First-principles data

r2SCAN+rVV10 with HSE06 band edges gives ZrO₂(100) [Pca2₁]/HfZrO₄(001) [P2₁] [ferroelectric hafnia (100)] an E_v(ZrO₂) - E_v(HfZrO₄) of 0.06 eV and an E_c(ZrO₂) - E_c(HfZrO₄) of -0.16 eV.
r2SCAN+rVV10 with HSE06 band edges predicts that Ba₃GeO(010) [Pnma]/SiO₂(001) [I4̄2d] has an E_v(Ba₃GeO) - E_v(SiO₂) of 6.27 eV and an E_c(Ba₃GeO) - E_c(SiO₂) of -0.97 eV.
r2SCAN+rVV10 with HSE06 band edges predicts that InP(100) [F4̄3m]/CdSe(100) [F4̄3m], lattice match 4 has an E_v(InP) - E_v(CdSe) of 0.06 eV.
r2SCAN+rVV10 with HSE06 band edges predicts that GeO₂(110) [P4₂/mnm]/GaSb(110) [F4̄3m] has an E_v(GeO₂) - E_v(GaSb) of -3.67 eV and an E_c(GeO₂) - E_c(GaSb) of -0.54 eV.
r2SCAN+rVV10 with HSE06 band edges gives AlSb(111)B [F4̄3m]/MgTe(101̄0) [P6₃mc] an E_v(AlSb) - E_v(MgTe) of 1.44 eV and an E_c(AlSb) - E_c(MgTe) of -0.11 eV.
r2SCAN+rVV10 with HSE06 band edges predicts that Ca₃WO₆(001) [P2₁/c]/GeTe(110) [Fm3̄m] has an E_v(Ca₃WO₆) - E_v(GeTe) of -4.17 eV and an E_c(Ca₃WO₆) - E_c(GeTe) of 0.16 eV.
r2SCAN+rVV10 with HSE06 band edges gives BaTiO₃(010) [Amm2]/SrS(100) [Fm3̄m] an E_v(BaTiO₃) - E_v(SrS) of -1.47 eV and an E_c(BaTiO₃) - E_c(SrS) of -1.37 eV.
r2SCAN+rVV10 with HSE06 band edges predicts that BiOF(001) [P4/nmm]/MgO(100) [Fm3̄m] has an E_v(BiOF) - E_v(MgO) of -1.07 eV.
r2SCAN+rVV10 with HSE06 band edges gives HgCdTe₂(100) [P4̄m2] [zincblende (110)]/CdTe(110) [F4̄3m], lattice match 2 (remark: not checked against measurements) an E_v(HgCdTe₂) - E_v(CdTe) of 0.22 eV and an E_c(HgCdTe₂) - E_c(CdTe) of -0.64 eV.
HSE06 hybrid DFT predicts that CdSnP₂(110) [I4̄2d]/MgGeAs₂(110) [I4̄2d] (remark: not checked against measurements) has an E_v(CdSnP₂) - E_v(MgGeAs₂) of -0.01 eV and an E_c(CdSnP₂) - E_c(MgGeAs₂) of -0.34 eV.
r2SCAN+rVV10 with HSE06 band edges predicts that CaGa₄O₇(201̄) [C2/c]/GeSe(100) [Pnma] has an E_v(CaGa₄O₇) - E_v(GeSe) of -2.73 eV and an E_c(CaGa₄O₇) - E_c(GeSe) of 0.42 eV.
r2SCAN+rVV10 with HSE06 band edges predicts that MgPSe₃(0001) [R3̄]/ScPdSb(110) [F4̄3m] has an E_v(MgPSe₃) - E_v(ScPdSb) of -1.95 eV and an E_c(MgPSe₃) - E_c(ScPdSb) of 0.65 eV.
r2SCAN+rVV10 with HSE06 band edges predicts that AlAs(111)A [F4̄3m]/InSe(0001) [P6̄m2] has an E_v(AlAs) - E_v(InSe) of 0.95 eV and an E_c(AlAs) - E_c(InSe) of 1.82 eV.
r2SCAN+rVV10 with HSE06 band edges gives HfSiO₄(101) [I4₁/amd]/AlGaAs₂(112) [P4̄m2] [zincblende (110)] an E_v(HfSiO₄) - E_v(AlGaAs₂) of -2.83 eV and an E_c(HfSiO₄) - E_c(AlGaAs₂) of 2.71 eV.
r2SCAN+rVV10 with HSE06 band edges predicts that InGaP₂(001) [P4̄m2] [zincblende (100)]/Sr₂Si(001) [Pnma] has an E_v(InGaP₂) - E_v(Sr₂Si) of -0.42 eV and an E_c(InGaP₂) - E_c(Sr₂Si) of 0.57 eV.
HSE06 hybrid DFT gives P-4m2 InGaAs2(100) [zincblende (110)] on I-42d AgInSe2(110) (remark: not checked against measurements) an E_v(InGaAs₂) - E_v(AgInSe₂) of 0.56 eV and an E_c(InGaAs₂) - E_c(AgInSe₂) of 0.26 eV.
r2SCAN+rVV10 with HSE06 band edges gives I4/mmm Bi2O2Te(103) on Pnma Sb2Se3(101) an E_v(Bi₂O₂Te) - E_v(Sb₂Se₃) of 0.35 eV.
r2SCAN+rVV10 with HSE06 band edges gives YCuO₂(101̄0) [P6₃/mmc]/Au₂O₃(100) [Fdd2] an E_v(YCuO₂) - E_v(Au₂O₃) of 0.70 eV and an E_c(YCuO₂) - E_c(Au₂O₃) of 2.13 eV.
r2SCAN+rVV10 with HSE06 band edges gives RbIO₃(112̄0) [R3m]/ZnTe(110) [F4̄3m] an E_v(RbIO₃) - E_v(ZnTe) of -2.83 eV and an E_c(RbIO₃) - E_c(ZnTe) of -1.27 eV.
r2SCAN+rVV10 with dielectric-dependent hybrid r2SCAN band edges gives GaP(100) [F4̄3m]/Ga₂AsP(001) [P4̄m2] [zincblende (100)], lattice match 4 (remark: not checked against measurements) an E_v(GaP) - E_v(Ga₂AsP) of -0.32 eV and an E_c(GaP) - E_c(Ga₂AsP) of 0.14 eV.
r2SCAN+rVV10 with HSE06 band edges predicts that PbS(100) [Fm3̄m]/Tl₂PtCl₆(100) [Fm3̄m] has an E_v(PbS) - E_v(Tl₂PtCl₆) of 2.23 eV.
r2SCAN+rVV10 with HSE06 band edges gives Pmn21 Cu2ZnSiS4(010) on Fm-3m GeTe(111) an E_v(Cu₂ZnSiS₄) - E_v(GeTe) of -1.31 eV and an E_c(Cu₂ZnSiS₄) - E_c(GeTe) of 1.11 eV.
HSE06 hybrid DFT predicts that CuBr(100) [F4̄3m]/ZnSnP₂(100) [I4̄2d], lattice match 2 (remark: not checked against measurements) has an E_v(CuBr) - E_v(ZnSnP₂) of 0.54 eV and an E_c(CuBr) - E_c(ZnSnP₂) of 1.00 eV.
HSE06 hybrid DFT predicts that ZnSnP₂(110) [I4̄2d]/AgInS₂(110) [I4̄2d] (remark: not checked against measurements) has an E_v(ZnSnP₂) - E_v(AgInS₂) of 0.54 eV and an E_c(ZnSnP₂) - E_c(AgInS₂) of 0.81 eV.